Ca₂CdAsSb (Cmc2₁) was studied in DFT-r2SCAN, where its atomic volume equals 28.1 Å^3/atom.

Sb_Se (site 1 of 2) in Sn₃S₄Se₂ (P3m1) (with 12.5% antimony) was studied in vdW-DF2 (remark: doubtful), where its total magnetization of the cell equals 0.095 μ_B and its maximum local spin moment equals 0.014 μ_B.

Hf₂ZrW₃N₆ (P3) was studied in DFT-r2SCAN, where its electronic density of states near the Fermi level (within about 0.4 eV) equals 0.155 states/eV per atom and its enthalpy of mixing ΔH_mix from the P6̄ end members HfWN₂ and ZrWN₂ equals 2.465 meV atom⁻¹.

LiSr4Fe3O12 (Im-3m) was studied in r2SCAN+rVV10 (remark: doubtful), where its spin polarization near EF equals -24.77 %.

Within DFT-HSE06, Hf substituting for Sr (site 1 of 2) in Sr3SbO6 (R-3) (1 in 12) is found to have an electronic density of states near the Fermi level (within about 0.4 eV) of 0.402 states/eV per atom.

BaCu2InSe3S (Cm) was studied in N12, where its electronic density of states near the Fermi level (within about 0.4 eV) equals 0.332 states/eV per atom and its enthalpy of mixing ΔH_mix from the I4̄2m end members BaCu₂InS₄ and BaCu₂InSe₄ equals 3.528 meV atom⁻¹.

V_As⁰ (site 2 of 6) in Ga₄PAs₃ (P3m1) (vs. pure elements, 48 atoms/cell) was studied in r2SCAN+D3(BJ)-ATM (remark: doubtful: it includes the strain energy of another functional's geometry), where its formation energy E_f equals 3.88 eV.

Within r2SCAN+D3(BJ), Co_W in 2H-tungsten disulfide (P6₃/mmc) (site fraction 1/8) is found to have a lattice parameter a of 3.178 Å, a length of lattice vector c of 12.31 Å, a doped-site bond distance d_avg, averaged over the 6 nearest neighbours of 2.369 Å and a volume change per atom of -0.114 %.

Within HISS, Mo6C2AsP (Amm2) is found to have a calculated band gap Eg of 0.00 eV.

Within DFT-PBEsol, Pt₂Ga₂Al(101̄0) (P3̄m1) (film thickness 11.0 Å) is found to have an E_vac − EF of 4.87 eV.

Within GFN1-xTB (tight binding), As_Se (site 3 of 3) in Nb₂W₂S₅Se₃ (P1) (site fraction 1/6) is found to have an electronic density of states near the Fermi level (within about 0.4 eV) of 0.697 states/eV per atom.

silver gallium telluride (R3m) was studied in DFT-r2SCAN (remark: doubtful: the average over energy may be far from the value at the Fermi level itself, and can even change the other way), where its electronic density of states near the Fermi level (within about 0.4 eV) equals 0.231 states/eV per atom.